First-principles data

Within LAK on r2SCAN geometries, a Zn atom (bonded to 4 O; 3.74 Å from the defect) at interstitial H (charge -1; as H on metal; nearest metals Ga at 1.5 Å, Ga at 2.8 Å, Zn at 3.0 Å, Ga at 3.1 Å and Zn at 3.7 Å) in low-density a-InGaZnO<sub>4</sub> model with ρ = 5.24 g·cm⁻³ (remark: such values missed their lab check; a learned potential made the glass; usually not the lowest form at this charge) is found to have a ⁶⁷Zn NQCC (C_Q) of -31.7 MHz.